Computed values

Na5Co2S4Br [I4mm, #107] by r²SCAN shifted to the HSE06 gap -> n(0) 1.92, clamped-ion dielectric permittivity ε(∞) 3.68, n at 589 nm 1.98, birefringence in the long-wavelength limit 0.151, double refraction for 589 nm light 0.187, Vd 18
GaCrRuO6 [P42nm, #102], Mössbauer signal from 99Ru nuclei by r2SCAN -> δ(Ru) relative to metallic Ru 0.10 mm/s, ruthenium nuclear quadrupole coupling e²Qq -0.27 mm/s, electric field gradient Vzz at Ru -3.42 ×10²¹ V/m², η of the EFG at Ru 0.73
Ca2PdSi [R3m, #160] by r²SCAN+rVV10 -> average QTAIM charge of Ca 1.07 e, average QTAIM charge of Pd -1.47 e, average QTAIM charge of Si -0.66 e
Pb4AlSb3O13 [R3m, #160], Mössbauer signal from 121Sb nuclei by r2SCAN -> Sb Mössbauer shift δ (w.r.t. InSb) 8.25 mm/s, antimony nuclear quadrupole coupling e²Qq 5.94 mm/s, electric field gradient Vzz at Sb -13.6 ×10²¹ V/m², η of the EFG at Sb 0.04
Li3LaNp2S6 [C2/m, #12] by r²SCAN shifted to the HSE06 gap -> n(589 nm) nearly ⊥ ab 2.48, index of refraction at 589 nm along a principal axis tilted 4° from b 3.27, index of refraction along a at a wavelength of 589 nm 3.32
LiAg3O2 [Ibam] by HSE06 -> calculated lowest direct bandgap 1.84 eV, bandgap calculated with spin–orbit coupling (SOC) 1.83 eV
Ba3CaSb2 [Immm] by r²SCAN+rVV10 -> calculated band gap 0.00 eV
BaCu2Se2 [I4/mmm] by r2SCAN -> Ba 5p electron count per atom (filled states) 6.0, normalized first moment of the occupied Ba 5p projected density of states about the VBM -13.86 eV, Cu 3d electron count per atom (filled states) 9.8, normalized first moment of the occupied Cu 3d projected density of states about the VBM -2.05 eV, Se 4p electron count per atom (filled states) 5.2, normalized first moment of the occupied Se 4p projected density of states about the VBM -3.61 eV